formula & symmetry & system & theory & result \\
\hline
Rb2GeAs2 & Ibam & neutral As vacancy, 30-atom cell & r2SCAN & calculated maximum gap around the Fermi energy 0.523 eV; calculated E$_{gap}$ (HOMO-LUMO) 0.523 eV \\
tetragonal AlAg$_3$Au$_4$ & P4/mmm & - & PBEsol & lowest ω$_{opt}$(Γ) (< 0 if imaginary) 40.80 cm⁻¹ \\
orthorhombic ordered In$_{0.25}$Ga$_{0.75}$As$_{0.25}$Sb$_{0.75}$ & Pmm2 & neutral As vacancy, 32 atoms per supercell & r2SCAN & avg. 1NN radial relaxation around the defect (+ outward, − inward) -0.072 Å; largest displacement magnitude among host-lattice atoms 0.631 Å \\
RhAsTe & P213 & (001) surface, 9.2 Å film & PBEsol & electron work function 4.82 eV \\